r2SCAN meta-GGA gives Ge5Si2C (Cmm2) (at 4 GPa) a d_max from C to its first coordination shell of 2.098 Å and a relative volume variation of -3.827 %.